First-principles data

According to LAK, ordered MnGa0.2Al0.8 (P4/mmm) has a computed energy band gap of 0.0 eV.